According to GGA-PBEsol, Rh8AgAu (P2/m) has a volume of 14.1 Å³/atom.

According to HSE, Y2Zn2Cd (P4/mbm) has a volume of 23.2 Å³/atom.

At the GGA-PBEsol level, ordered AlAs0.75Sb0.25 (I212121) shows a volume of 24.4 Å³/atom.

According to rMS-RPBEl, ordered Sn0.5Ge0.5InP2 (Fmm2) has a volume of 24.5 Å³/atom.